First-principles data

Compound & Symmetry & System & Theory & Remark & Log10 of the solubility in N atoms per host atom (100 °C) & Log10 of the solubility in N atoms per host atom (400 °C) & Log10 of the solubility in N atoms per host atom (800 °C) \\
\hline
Nb & Im-3m, cubic & N at a vacancy trap site, equilibrium vacancies, 1 bar N2, compound formation excluded & r2SCAN+rVV10 on rescaled r2SCAN geometries & not checked against measurements; beyond the dilute limit, so only a formal value & 1.3 & -0.6 & -1.5 \\